Simulation summary

Crystal & Space group & Case & Theory & Pairing energy (E_F at midgap, > 0 is attractive) [eV] \\
\hline
HfO2 & Pca21 & Mg on Hf's site next to Si on Hf's site & DFT-HSE06 & 0.35 \\